Simulation summary

Within r2SCAN meta-GGA, Nb6EuK2Cl18 (R-3) is found to have an E_f of -1.81 eV per atom.

CuY5Te4 (I4/m) was studied in r2SCAN+rVV10, where its absorptive part of the interband relative permittivity at 0.5 eV equals 39, its absorptive part of the interband relative permittivity at 0.75 eV equals 31, its absorptive part of the interband relative permittivity at 1 eV equals 23, its absorptive part of the interband relative permittivity at 1.25 eV equals 15, its absorptive part of the interband relative permittivity at 1.5 eV equals 8.3 and its absorptive part of the interband relative permittivity at 2 eV equals 7.2.

Within r2SCAN meta-GGA, Rh2ScY (P4/mmm) is found to have a Drude plasma energy ħΩ_p of 4.48 eV, a r.m.s. Fermi speed of 6.16 ×10⁵ m/s, a figure of merit ρ_0λ of 16.5 ×10⁻¹⁶ Ω m², a minimum plasma frequency of 4.31 eV, a largest principal value of ω_p of 4.81 eV and a ρλ product along the best axis of 14.5 ×10⁻¹⁶ Ω m².

La5AuSe8 (I-4) was studied in r2SCAN+rVV10 shifted to the HSE06 gap, where its real part of the refractive index at 589 nm with the electric field perpendicular to c equals 3.98 and its real part of the refractive index for E ∥ c at 589 nm equals 3.38.

Within HSE06 hybrid DFT, Th3P4 (I-43d) is found to have a calculated bandgap of 0.67 eV. In the lab, it shows a band gap of 0.43 eV (Th3P4 type).

Within r2SCAN+U, corundum-type Co2O3 is found to have an elastic modulus c11 of 486 GPa, an elastic modulus c12 of 166 GPa, an elastic modulus c13 of 186 GPa, an elastic modulus c33 of 434 GPa, an elastic modulus c44 of 217 GPa and an elastic modulus c14 of -23.1 GPa.

SnLi5As3 (C2/c) was studied in r2SCAN meta-GGA, where its intensity reflection coefficient at 450 nm equals 26 %, its intensity reflection coefficient at 550 nm equals 27 %, its intensity reflection coefficient at 633 nm equals 29 % and its intensity reflection coefficient at 650 nm equals 29 %.

Sr2CaAg2Al7 (R-3m) was studied in r2SCAN meta-GGA, where its average Sr Bader charge equals 1.20 e, its average Ca Bader charge equals 1.41 e, its average Ag Bader charge equals -1.44 e and its average Al Bader charge equals -0.13 e.

Within r2SCAN+U, Mn3Cr2NbP6O24 (P1) is found to have an elastic modulus c44 of 48.3 GPa, an elastic modulus c55 of 46.4 GPa, an elastic modulus c66 of 44.8 GPa, an elastic modulus c14 of -9.5 GPa, an elastic modulus c15 of -12.8 GPa and an elastic modulus c16 of -13.1 GPa.

Within r2SCAN meta-GGA, Pt2La2SbP (P3m1) is found to have a Sb-site V_zz of -6.35 ×10²¹ V/m², a Sb quadrupolar asymmetry parameter η_Q of 0.00, a Sb quadrupolar coupling constant C_Q (absolute value) of 83.3 MHz, a highest Sb NQR frequency of 25.0 MHz, a P-site V_zz of -7.34 ×10²¹ V/m² and a P quadrupolar asymmetry parameter η_Q of 0.00.

Within r2SCAN with spin–orbit coupling, Na3PO4 (Pmn21) is found to have a valence-band spin-splitting energy of 0.00 meV and a CB spin splitting of 0.00 meV.

AgBa3Sb2O9 (P-3m1) was studied in r2SCAN meta-GGA, where its shear modulus μ equals 50.7 GPa, its elastic modulus equals 135 GPa, its Poisson's ratio σ equals 0.33, its volumetric mass density equals 6.98 g/cm3, its incompressibility K equals 131 GPa and its universal anisotropy index A^U equals 0.98.